HSE06 gives the F-Ge pair (F_O–Ge_La) in hexagonal La2O3 (ground-state configuration in each charge state) (remark: its two charges lie on unlike sites or axes; not checked against measurements) an ε(+2/0) − E_VBM at ΔV/V = -1.5% (hydrostatic) of 3.381 eV, an ε(+2/0) − E_VBM at ΔV/V = +1.5% (hydrostatic) of 3.353 eV, a defect level E(+2/0) − E_v, (001) biaxial strain of -2% of 3.495 eV, a defect level E(+2/0) − E_v, (001) biaxial strain of +2% of 3.147 eV, a Fermi level above E_V at which the stable charge state changes between +2 and 0, for the lowest-energy defect orientation at -1% strain under uniaxial stress along [100] of 3.348 eV and a Fermi level above E_V at which the stable charge state changes between +2 and 0, for the lowest-energy defect orientation at +1% strain under uniaxial stress along [100] of 3.347 eV.
HSE06 gives the In-Ni pair (In_Si–Ni_i) in diamond cubic Si (ground-state configuration in each charge state) an ε(0/-1) − E_VBM at ΔV/V = -1.5% (hydrostatic) of 0.653 eV, an ε(0/-1) − E_VBM at ΔV/V = +1.5% (hydrostatic) of 0.706 eV, a thermodynamic transition level 0/-1 above the valence band edge for -2% biaxial strain on (001), in the most stable defect orientation of 0.626 eV, a thermodynamic transition level 0/-1 above the valence band edge for +2% biaxial strain on (001), in the most stable defect orientation of 0.594 eV, a Fermi level above E_V at which the stable charge state changes between 0 and -1, for the lowest-energy defect orientation at -1% strain under uniaxial stress along [110] of 0.652 eV and a Fermi level above E_V at which the stable charge state changes between 0 and -1, for the lowest-energy defect orientation at +1% strain under uniaxial stress along [110] of 0.664 eV.